Computed values

Ga5Cr3O12 (P21/m) by r2SCAN+U -> density 5.49 g cm⁻³
Cd3GaS4Cl (I-4) by r2SCAN+rVV10 -> density 4.27 g cm⁻³, formation energy with respect to competing phases 44 meV atom⁻¹, atomisation energy per atom 3.15 eV per atom
ZnInGaSnN4 (P-421m) by DFT (r2SCAN) -> density 6.55 g cm⁻³, atomisation energy per atom 3.82 eV per atom
Ir7Si17 (Fm-3m) by DFT (r2SCAN) -> density 8.17 g cm⁻³, formation energy with respect to competing phases 81 meV atom⁻¹, atomisation energy per atom 5.82 eV per atom, total DOS at the Fermi energy 0.27 per eV per atom